Simulation summary

Crystal; Space group; System; Functional; Remark; Isotropic hyperfine parameter a for ¹⁷O [MHz]; Electron–nuclear dipolar coupling constant T for ¹⁷O (A∥ = A_iso + 2T) [MHz]; Oxygen-17 quadrupole coupling constant (QCC) [MHz]; net spin within the atom's Voronoi cell [electrons]
hexagonal lanthanum oxide; P-3m1; V_La, charge -2, spin 1/2, about Cs symmetry, nucleus: O with 1 O at 2.41 Å and 6 La at 2.73 to 2.87 Å, with the most spin; PBEsol on HSE06 geometries; "this charge is never the stable one; the state is in doubt"; -32.5; -76.0; -8.36; 0.523